Calculated properties

cubic triiron silicide (No. 225) by r2SCAN -> r2SCAN work of adhesion to Zn(0001) 2.11 J/m2, interface energy γ_int with the (0001) face of zinc from r²SCAN 0.42 J/m2, wetting ratio W_ad/2γ with Zn(0001) (r²SCAN) 2.706
BiCuOTe (P4/nmm) by r2SCAN -> r2SCAN work of adhesion to Zn(0001) 0.38 J/m2, interface energy γ_int with the (0001) face of zinc from r²SCAN 0.34 J/m2, wetting ratio W_ad/2γ with Zn(0001) (r²SCAN) 0.492